We ran r2SCAN+rVV10 on Ag3SbTe3 [R-3] and found that its shear modulus G is 18 GPa and its E-modulus is 47 GPa.
When Bi2MnEr6 [P-62m, #189] is calculated with r2SCAN meta-GGA (remark: 4f moments left out), the magnetic moment is 0.11 Bohr magnetons per atom.
When TlTh3C2 [P63/mmc, #194] is calculated with r2SCAN meta-GGA, the ΔE_f is -0.42 eV/atom.
When a (11-20)-oriented surface of Co3MnSi4 [R3, #146] is calculated with r2SCAN meta-GGA, the surface energy per unit area is 2.06 J/m2.
When Ga2SbAs [I-42d] is calculated with r2SCAN+rVV10, the bulk modulus B_0 is 64 GPa.
We ran r2SCAN+U on FeO [C2/c, #15] and found that its stabilisation energy of the lowest-energy order found (collinear or non-collinear) with respect to the candidate's own magnetic order is 0.0 meV per magnetic atom, its energy lowering due to spin noncollinearity with the structure frozen is 0.0 meV per magnetic atom, its energy gain of noncollinear order over the lowest collinear state is 0.0 meV per magnetic atom, its noncoplanar stabilization energy relative to the most stable coplanar or collinear spin configuration is 0.0 meV per magnetic atom, its stabilization energy of the lowest collinear or noncollinear state relative to the ferromagnet is 52 meV per magnetic atom and its net magnetization after relaxing the spin orientations is 0.00 T.
We ran r2SCAN+rVV10 on SnCsSbTe3 [P21/m, #11] and found that its magnetic moment is 0.00 Bohr magnetons per atom.
We ran r2SCAN meta-GGA on BeZnGe2N4 [Pc, #7] and found that its magnetic moment is 0.00 Bohr magnetons per atom.
When Al4P6S18 [C2, #5] is calculated with diffusion Monte Carlo on cohesion (with LDA's fixed nodes), the atomisation energy per atom calculated with diffusion QMC is 3.72 eV/atom.
We ran r2SCAN meta-GGA on Cs5AgO2Te [P4/mmm] and found that its density is 4.38 g/cm³, its decomposition energy ΔE_d (compound minus competing phases) is 1 meV atom⁻¹ and its cohesive energy of the solid is 2.71 eV/atom.
When Ti6ON5 [C2/m, #12] is calculated with r2SCAN meta-GGA, the density is 5.41 g/cm³, the decomposition energy ΔE_d (compound minus competing phases) is 3 meV atom⁻¹, the cohesive energy of the solid is 6.66 eV/atom and the total DOS at the Fermi energy is 0.49 per eV per atom.
When Fe7Mo6 [R-3m, #166] is calculated with r2SCAN meta-GGA, the energy gain of noncollinear order over the lowest collinear state is 0.0 meV per magnetic atom, the energy lowering due to spin noncollinearity with the structure frozen is 0.0 meV per magnetic atom, the noncoplanar stabilization energy relative to the most stable coplanar or collinear spin configuration is 0.0 meV per magnetic atom, the stabilisation energy of the lowest-energy order found (collinear or non-collinear) with respect to the candidate's own magnetic order is 0.0 meV per magnetic atom, the net moment per magnetic atom from an unconstrained noncollinear calculation is 0.00 μ_B and the net magnetization after relaxing the spin orientations is 0.00 T.